Computed values

According to r2SCAN, from the Fermi surface, ordered Sr0.5Ca0.5Si2 (P-3m1) has a mean plasma frequency of 2.89 eV. At the r2SCAN level, Y2Zr3Si4 (P21/c) shows a bulk modulus of 115 GPa. At the PBEsol with the coupling to phonons, with spin-orbit coupling level, pyrite-type gold diantimonide shows a Sommerfeld coefficient γ, with spin-orbit coupling of 3.96 mJ/(mol K²). At the r2SCAN level, FeCo2 (P4/mmm) shows a volume of 11 Å³/atom.